{"compound": "gaseous (tert-butyl)arsine (AsH2(tBu))", "system": "As atom (bonded to 2 H and C), isolated molecule", "method": "RPBE ΔSCF on r2SCAN+rVV10 geometries", "remark": "its lab check passed, but lacked some of these elements", "core-level As 3d5/2 binding-energy shift (relative to As bonded to 3 H in gaseous AsH3) [eV]": -1.02}
{"compound": "bare GaAs(110)", "system": "surface As atom (bonded to Ga, and to 2 O of the adsorbate; 1.4 Å above the adsorbate-free surface's top heavy atom) beside reacted O3 (split into O2 (on As and Ga) and O (on Ga)), coverage 0.74 per nm²", "method": "HSE06 ΔSCF on r2SCAN+rVV10 geometries", "remark": "its lab check passed, but had no case like this; other products may be lower; less sure, as electrons probably drifted into a level that the hole pulls down", "core-level As 3d5/2 binding-energy shift (relative to the substrate's own line) [eV]": 2.10}
{"compound": "bare Mo(110) slab", "system": "As atom (bonded to 3 H, and to Mo of the surface) of intact adsorbed AsH3, at a coverage of 0.89/nm²", "method": "RPBE ΔSCF on r2SCAN+rVV10 geometries", "remark": "not checked against measurements; at best metastable, as a reacted form is lower", "core-level As 3d5/2 binding-energy shift (relative to As bonded to 3 H in gaseous AsH3, after adding the adsorbate-free surface's work function) [eV]": -2.01}
{"compound": "(2×2)-O_fcc/Ir(111) at θ_O = 0.25", "system": "As atom (bonded to 3 H, and to Ir of the surface) of intact adsorbed AsH3, at a coverage of 0.98/nm²", "method": "RPBE ΔSCF on r2SCAN+rVV10 geometries", "remark": "not checked against measurements", "core-level As 3d5/2 binding-energy shift (relative to As bonded to 3 H in gaseous AsH3, after adding the adsorbate-free surface's work function) [eV]": -0.94}
{"compound": "clean In₀.₅Ga₀.₅As(110) surface", "system": "surface As atom (bonded to Ga and 2 In; level with the surface's top heavy atom; one of 3 alike)", "method": "HSE06 ΔSCF on r2SCAN+rVV10 geometries", "remark": "its lab check passed, but had no case like this; the alloy is an ordered stand-in", "core-level As 3d5/2 binding-energy shift (relative to the substrate's own line) [eV]": -0.18}
{"compound": "unpassivated silicon (100) in the p(2×2) tilted-dimer structure", "system": "As atom (bonded to 3 H, and to Si of the surface) of intact adsorbed AsH3, at a coverage of 0.85/nm²", "method": "PBEsol ΔSCF on r2SCAN+rVV10 geometries", "remark": "not checked against measurements; at best metastable, as a reacted form is lower", "core-level As 3d5/2 binding-energy shift (relative to As bonded to 3 H in gaseous AsH3) [eV]": -0.47}
{"compound": "bare Cu(111)", "system": "As atom (bonded to 3 Cu of the surface) of reacted AsCl3 (split into As (on Cu) and 3 × Cl (on Cu)), coverage 1.14 per nm²", "method": "r2SCAN ΔSCF on r2SCAN+rVV10 geometries", "remark": "not checked against measurements; other products may be lower", "core-level As 3d5/2 binding-energy shift (relative to As bonded to 3 Cl in gaseous AsCl3, after adding the adsorbate-free surface's work function) [eV]": -6.69, "initial-state part of the As 3d5/2 shift (relative to As bonded to 3 Cl in gaseous AsCl3, after adding the adsorbate-free surface's work function) [eV]": -2.83, "final-state (screening) part of the As 3d5/2 shift (relative to As bonded to 3 Cl in gaseous AsCl3, after adding the adsorbate-free surface's work function) [eV]": -3.86}
{"compound": "bare a-InGaZnO₄ surface", "system": "As atom (bonded to 3 H, and to Zn of the surface) of intact adsorbed AsH3, at a coverage of 0.86/nm²", "method": "HSE06 ΔSCF on r2SCAN+rVV10 geometries", "remark": "not checked against measurements; one small patch, and a learned potential made the glass", "core-level As 3d5/2 binding-energy shift (relative to As bonded to 3 H in gaseous AsH3) [eV]": 0.83}
{"compound": "clean NiAl(110) surface", "system": "As atom (bonded to 3 H, and to Ni of the surface) of intact adsorbed AsH3, at a coverage of 1.08/nm²", "method": "PBEsol ΔSCF on r2SCAN+rVV10 geometries", "remark": "not checked against measurements; at best metastable, as a reacted form is lower", "core-level As 3d5/2 binding-energy shift (relative to As bonded to 3 H in gaseous AsH3, after adding the adsorbate-free surface's work function) [eV]": -1.54}
{"compound": "bare CoSi2(111), ending in a Si-Co-Si trilayer", "system": "As atom (bonded to 3 H, and to Co of the surface) of intact adsorbed AsH3, coverage 0.91 per nm²", "method": "r2SCAN ΔSCF on r2SCAN+rVV10 geometries", "remark": "not checked against measurements", "core-level As 3d5/2 binding-energy shift (relative to As bonded to 3 H in gaseous AsH3, after adding the adsorbate-free surface's work function) [eV]": -1.12, "initial-state part of the As 3d5/2 shift (relative to As bonded to 3 H in gaseous AsH3, after adding the adsorbate-free surface's work function) [eV]": 2.24, "final-state (screening) part of the As 3d5/2 shift (relative to As bonded to 3 H in gaseous AsH3, after adding the adsorbate-free surface's work function) [eV]": -3.36}